DFT results

PbZnSeTe [Pmm2] by PBE+D3(BJ) -> volume 29.2 Å³/atom
LaPb2NbO6 [Amm2] by HSE06@PBE -> calculated smallest direct gap 4.201 eV